Calculated properties

Task: estimate the PW6B95-D3(BJ)//ωB97X-D3(BJ) result for the gas-phase reaction Hf(CH3O)(MeCp)2(CH3) + B(OH)(OSiH3)2 → Hf(OB(OSiH3)2)(CH3O)(MeCp)(CH3) + MeCpH (second reactant: a molecular model of boron's hydroxyl; surface modeled: silica; MeCpH: 1-methylcyclopentadiene) (remark: not checked against measurements).
Answer: enthalpy change from reactants to products at 298 K -9.3 kJ mol⁻¹